Calculated properties

Hf2ZrS6 (space group Cm); r²SCAN; mean S–neighbor distance (3 nearest neighbors): 2.548 Å
CsMgAuSeS (space group C2/m); r²SCAN; mean S–neighbor distance (3 nearest neighbors): 2.429 Å; mean Se–neighbor distance (3 nearest neighbors): 2.556 Å
In4Se3S (space group Pm); r2SCAN+D3(BJ); mean S–neighbor distance (3 nearest neighbors): 2.543 Å; mean Se–neighbor distance (3 nearest neighbors): 2.638 Å
AgAlSnTe3S (space group P1); r²SCAN; mean S–neighbor distance (3 nearest neighbors): 2.439 Å
Zr2PSeS (space group P2/m); r2SCAN+D3(BJ); mean S–neighbor distance (3 nearest neighbors): 2.562 Å; mean Se–neighbor distance (3 nearest neighbors): 2.687 Å
ZnTlAlSeS2Te (space group P1); HSE; mean S–neighbor distance (3 nearest neighbors): 2.407 Å
PbCd2SeS2 (space group Cm); r²SCAN; mean S–neighbor distance (3 nearest neighbors): 2.582 Å; mean Se–neighbor distance (3 nearest neighbors): 2.686 Å